First-principles data

According to r²SCAN, half-Heusler MnCoSb has an energy of formation of -0.14 eV/atom.